Within r2SCAN on HSE06 geometries, Al_La–N_O in A-type La2O3 (charge 0, spin 1/2, on the O site with 6 La at a mean 2.73 Å, about Cs symmetry, nucleus: La with 6 O at 2.36 to 2.85 Å and 1 N at 2.75 Å, 2.75 Å from the atom with the most spin, mean of 2 alike) (remark: this charge is never the stable one; the isotropic part lacks core polarization) is found to have an isotropic hyperfine constant a_iso of ¹³⁹La of -18.5 MHz and a lanthanum-139 axial hyperfine parameter b (with A∥ = a + 2b) of -1.67 MHz.